Simulation summary

DFT-HSE06 run on KNaMoBr6 (space group P-31c) finished: calculated energy band gap = 1.16 eV
r2SCAN + spin-orbit coupling run on BiBO3 (space group R-3c) finished: r2SCAN+SOC band gap = 2.32 eV